Computed values

amorphous In-Ga-Zn oxide (In:Ga:Zn = 4:1:1), O atom (bonded to 3 In; 3.39 Å from the defect) at an O vacancy with one H 3.2 Å away (charge -1; as H on metal; the missing O was bonded to 2 In, 1 Ga and 1 Zn; the metals nearest to the vacant site are Ga at 1.5 Å, In at 1.9 Å, In at 2.1 Å, Ga at 3.7 Å and In at 3.8 Å) / HSE06 on r²SCAN geometries (remark: such values missed their lab check; a learned potential made the glass; it may ionize in a larger cell; metals trap two of the electrons, and in HSE06 such forms are almost never as stable as charge +1; includes a lasting rearrangement of the glass) / quadrupole coupling C_Q of ¹⁷O 5.64 MHz
Mg6 cluster on Ag(111), no chemical reaction with the support / PBEsol (remark: the same calculation in r2SCAN+rVV10 missed its lab check) / energy of the heaped or upright form less the flat-lying form 0.24 eV
HfB2 in P6/mmm, Mg migration by the vacancy mechanism, on Hf's site, paired with a vacancy of Hf / r²SCAN (remark: not checked against measurements; may not be converged with the cell's size) / solute-vacancy binding energy (positive if they attract) -0.39 eV
reaction RhO(Cp)* → RhO* + (Cp)* on Rh(100) / harmonic transition-state theory on r²SCAN+rVV10//rev-vdW-DF2 (remark: the same calculation in rev-vdW-DF2 missed its lab check on barriers) / log10 of the backward rate constant in s⁻¹ (300 °C, per site at unit coverages) 4.7
alpha-quartz SiO2 in P3221, Ge on Si's site next to a vacancy of Si, in its lowest form at each charge / HSE06 (remark: depends on the cell's size; the supercell may bias an open shell's anisotropy; not checked against measurements) / change in formation energy at a hydrostatic volume change of -1.5% (charge -1, Fermi level at the valence band top) -169 meV / change in formation energy at a hydrostatic volume change of +1.5% (charge -1, Fermi level at the valence band top) 182 meV / change in formation energy at -2% biaxial strain in the (001) plane (charge -1, Fermi level at the valence band top) -406 meV / change in formation energy at -1% strain under uniaxial stress along [100] in the most favourable orientation (charge -1, Fermi level at the valence band top) -310 meV / change in formation energy at +1% strain under uniaxial stress along [100] in the most favourable orientation (charge -1, Fermi level at the valence band top) -50 meV
GaSb (110) surface, otherwise clean, reaction AsH3(g) + Cl* → AsH2* + HCl(g) (exchange with a surface group; the molecule's H atom bonds to the surface group's Cl atom, and the rest of the molecule stays on the surface) at a surface Ga atom, H on an adjacent Sb, 1.58 nm² surface cell / transition-state theory on HSE06-D3(BJ)//r²SCAN+rVV10 (remark: not checked against measurements; the products lie above the transition state) / log10 of the rate of crossing the barrier in s⁻¹ (from the gas at 1 Torr, per free site, 400 °C) 3.9 / log10 of the rate of crossing the barrier in s⁻¹ (from the gas at 1 Torr, per free site, 550 °C) 3.9 / log10 of the rate of crossing the barrier in s⁻¹ (from the gas at 1 Torr, per free site, 700 °C) 3.8 / log10 of the rate constant of crossing the barrier in s⁻¹ (from the adsorbed state, 400 °C) 7.3 / log10 of the rate constant of crossing the barrier in s⁻¹ (from the adsorbed state, 550 °C) 8.4 / log10 of the rate constant of crossing the barrier in s⁻¹ (from the adsorbed state, 700 °C) 9.2
Al diffusion along the [11̄00] symmetric tilt boundary with a (112̄1) boundary plane in hcp Ru / r²SCAN (remark: this method missed its lab check) / migration barrier of the pair of substitutional Al and a vacancy on Ru sites (along [1-100]) 1.42 eV / migration barrier of the pair of substitutional Al and a vacancy on Ru sites (along [11-2-6]) 1.42 eV
hexagonal GaN, B-for-Ga substitution adjacent to a Mn-for-Ga substitution, charge 0, spin 2, about C1 symmetry, nucleus: Ga with 4 N at 1.94 to 1.96 Å, 3.24 Å from the atom with the most spin / r²SCAN on HSE06 geometries (remark: the isotropic part lacks core polarization; in a test radical the isotropic part was over 25% off the all-electron value) / isotropic ⁶⁹Ga hyperfine coupling a 17.7 MHz / axial ⁶⁹Ga hyperfine coupling b (A∥ = a + 2b) 1.24 MHz
Mn diffusion along the coincidence interface of Ru(0001) with Ti-terminated TiN(111), periodic interface cell with 16:13 surface cells, 13.9° between the lattices, TiN strain 0.3% × 0.3% / r²SCAN (remark: this method missed its lab check; an idealized interface) / activation energy including any defect formation (along [2-1-10]) 3.96 eV / activation energy including any defect formation (along [01-10]) 3.96 eV / activation energy in the easiest direction minus the bulk's -1.02 eV / activation energy in the easiest direction minus the bulk's, plus the segregation energy -1.15 eV
gallium at the coincidence-lattice interface of copper (111) with the tantalum-terminated (0001) face of WC-type TaN, most stable site, solute coverage 1 atom per 0.66 nm², 4:3 coincidence cell, 30° rotation, TaN strained -0.6% and -0.6% / r²SCAN (remark: an idealized interface, with no sites tried inside the TaN) / shortest Ga-Cu distance from the solute 2.37 Å / shortest Ga-Ta distance from the solute 2.84 Å / Bader charge of the Ga solute -0.01 e / Voronoi volume of the Ga solute 12.5 Å³
elementary step BH₃* → BH₂* + H* on Cl-covered Ir(111) with 7.8 preadsorbed Cl atoms per nm², in-plane cell area 1.03 nm² / harmonic transition-state theory on RPBE//rev-vdW-DF2 (remark: the layer rearranges into a higher form than its reference, and a lower one may exist; an adsorbed state may be short-lived; the search may have missed a lower arrangement of the layer; the saddle is mainly another motion than the bond's breaking; further bonds break past the saddle) / log10 of the backward rate constant in s⁻¹ (300 °C, per site at unit coverages) 13.1
antipolar Pbca phase of HfO₂ with Be substituted on 3.12% of the cation sites and 1.56% of the O sites vacant for charge compensation, epitaxially strained to the (111) plane of the polar phase at -2% biaxial strain, in its own lowest-energy orientation, single Hf₃₁BeO₆₃ SQS / r²SCAN+rVV10 / mean Bader charge of Be 1.76 e / mean Bader charge of Hf 2.72 e / mean Bader charge of O -1.37 e
amorphous InGaZnO_x (In/Ga/Zn molar ratio 3/2/1), In atom (bonded to 6 O; 3.73 Å from the defect) at an O vacancy holding two H (charge 0; as two H on metals; the missing O was bonded to 3 In and 1 Ga; nearest metals In at 2.1 Å, Ga at 2.2 Å, In at 2.4 Å, In at 2.4 Å and Ga at 3.7 Å) / HSE06 on r²SCAN geometries (remark: such values missed their lab check, which had only other elements; a learned potential made the glass) / quadrupole coupling C_Q of ¹¹⁵In -239 MHz
MgO in Fm-3m, Al on Mg's site next to a vacancy of Mg, charge 0, spin 1/2, about Cs symmetry, nucleus: O with 6 Mg at 2.08 to 2.16 Å, 2.92 Å from the atom with the most spin, mean of 2 alike / HSE06 (remark: HSE06, which gave the structure, may spread the hole too far; its structure isn't quite that of the measured centre) / net p spin on the atom (in its PAW sphere) 0.025 electrons
m-HfO₂(1̄11) fluorinated to 18.3 F per nm², reaction HfBr3* + F* → Hf vacancy + HfFBr3(g) at a top Hf atom (originally bonded to 6 F; already out on the surface, 6.3 Å from its lattice site), for a reconstructed variant of the surface, lateral cell area 1.31 nm² / RPBE//r²SCAN+rVV10 (remark: not checked against measurements; the surface has many rebuilt forms, and lower ones may exist; the surface is metastable, as it has a lower form) / desorption energy of the etch product 0.85 eV
wurtzite AlN in P6₃mc, Zn-for-Al substitution adjacent to a Zr-for-Al substitution, charge -1, spin 1/2, about Cs symmetry, nucleus: Al with 4 N at 1.86 to 1.91 Å, 3.32 Å from the atom with the most spin, mean of 2 alike / HSE06 (remark: the isotropic part lacks core polarization) / isotropic ²⁷Al hyperfine coupling a 11.6 MHz / axial ²⁷Al hyperfine coupling b (A∥ = a + 2b) 1.17 MHz
amorphous Si₄₀O₄₀N₁₈C₁₀H₁₄ cell representing SiOCN with 11 at.% H, reaction Si-O + CH3OH → Si-OCH3 + H-O of one molecule with one Si-O bond, at a typical Si–O–Si linkage of 120°, breaking bond 1.64 Å, target Si bonded to 2 O and 2 C, leaving O to 2 Si / r²SCAN+rVV10 (remark: the glass is a bond-switching model) / zero-point correction to the energy of the molecule beside the bond before it reacts (relative to the free gas and the empty glass) 0.05 eV
hydroxylated monoclinic HfO₂(1̄11) with terminal and bridging OH densities of 2.3 and 2.3 nm⁻² respectively, band of the bend of OH bonded to two Hf (the lower in wavenumber of 2 such; 3 modes per cell) at the reacting site before the step O-H* + TaCl5 → O-TaCl4* + HCl, in-plane cell area of 1.3 nm² / r²SCAN+rVV10 (remark: not checked against measurements) / infrared intensity (per cell, field normal to the surface) 82 km/mol
BaTiO₃/BaZrO₃ superlattice (perovskite structure, (001) orientation), 1 and 1 cation planes in turn, stress-free, space group Amm2, pseudocubic axes a ≤ b / PBEsol (remark: the same calculation in PBEsol on the r2SCAN+rVV10 structure missed its lab check; its symmetry isn't settled) / optical permittivity along a 5.12 / optical permittivity along b 5.12 / optical permittivity along c 5.37
reaction Ni(tmeda)Cl2(g) + 1/2 CH3OH(g) → Ni(s) + tmeda(g) + 1/2 CO(g) + 2 HCl(g), tmeda: tetramethylethylenediamine / CCSD(T) with measured sublimation enthalpies / reaction enthalpy at 298 K 1.96 eV
NiCl2 adsorbed on Ni/Si-terminated NiSi(111) precovered with 7.8 Ni per nm², 1.16 nm² cell / rev-vdW-DF2 (remark: it may split as it lands) / shortest bond from adsorbate Ni to surface Si 2.30 Å / shortest bond from adsorbate Ni to surface Ni 2.55 Å / shortest bond from adsorbate Cl to surface Ni 2.26 Å / longest Ni-Cl bond length within the adsorbate 2.36 Å
gas-phase dissociation Co(EtCp)F⁻ → Co(EtCp) + F⁻ / ωB97M-V//ωB97X-D3(BJ) (remark: not checked against measurements) / dissociation energy at 0 K 3.26 eV
amorphous Ga-Zn mixed oxide with a molar Ga-to-Zn ratio of 1:2, O atom (bonded to 2 Ga and 1 Zn; 3.05 Å from the defect) at an O vacancy holding one H (charge +1; as H on metal; the missing O was bonded to 1 Ga and 2 Zn; nearest metals Ga at 1.7 Å, Zn at 1.9 Å, Zn at 3.3 Å, Zn at 3.3 Å and Ga at 3.3 Å) / HSE06 on r²SCAN geometries (remark: such values missed their lab check; a learned potential made the glass) / quadrupole coupling C_Q of ¹⁷O 5.68 MHz
amorphous ZrO2 on amorphous Al2O3, O atom (bonded to 3 Al at 1.74 to 1.85 Å; 2.4 Å from the defect's centre; 3.0 Å into the amorphous Al2O3 from the interface) at an O vacancy (charge 0; 2.0 Å into the amorphous Al2O3 from the interface) in a stack / PBEsol ΔSCF on HSE06 geometries (remark: atoms' shifts narrowly missed their lab check; one small model of the interface; includes this model's interface dipole) / core-level O 1s binding-energy shift (relative to the mean line inside the amorphous ZrO2 without the defect) 0.82 eV / initial-state part of the O 1s shift (relative to the mean line inside the amorphous ZrO2 without the defect) -0.30 eV / final-state (screening) part of the O 1s shift (relative to the mean line inside the amorphous ZrO2 without the defect) 1.12 eV